Task: estimate the HSE06 hybrid DFT result for cubic Ba4TeO3 [Pm-3m].
Answer: harmonic mean of the directional hole effective masses 0.453 m_0

Q: What does r2SCAN meta-GGA give for orthorhombic AuNa2KSe2 [Pnnm] (remark: doubtful)?
A: The harmonic mean of the directional hole effective masses is 1.314 m_0.

Task: estimate the TM result for Mg2SiGeSb4 [I-4].
Answer: harmonic mean of the directional hole effective masses 0.168 m_0

Q: What does r2SCAN+rVV10 give for monoclinic Pb2Sn2S2TeSe [Pm]?
A: The harmonic mean of the directional hole effective masses is 0.417 m_0.

Task: estimate the SOGGA result for Rb2CaMgSb2 [P-4m2] (remark: doubtful).
Answer: harmonic mean of the directional hole effective masses 0.794 m_0

Q: What does r2SCAN meta-GGA give for cubic Sr3SbBr3 [Pm-3m]?
A: The harmonic mean of the directional hole effective masses is 0.368 m_0.

Task: estimate the HSE06+D3(BJ) result for monoclinic LuClI2 [P21/m] (remark: doubtful).
Answer: harmonic mean of the directional hole effective masses 0.718 m_0

Task: estimate the r2SCAN meta-GGA result for BiNbO4 [Cmc21].
Answer: harmonic mean of the directional hole effective masses 1.503 m_0

Task: estimate the r2SCAN+D3(BJ)-ATM result for trigonal Sn2ZrSe6 [P-3m1].
Answer: harmonic mean of the directional hole effective masses 0.312 m_0

Task: estimate the DFT (PBEsol) result for rhombohedral WBa3O6 [R-3] (remark: doubtful).
Answer: harmonic mean of the directional hole effective masses 3.930 m_0

Q: What does BLYP give for tetragonal BaNa2SiSe4 [I-42m]?
A: The harmonic mean of the directional hole effective masses is 1.043 m_0.

Q: What does r2SCAN meta-GGA give for orthorhombic ZnCdMg2Te4 [Pmm2]?
A: The harmonic mean of the directional hole effective masses is 0.338 m_0.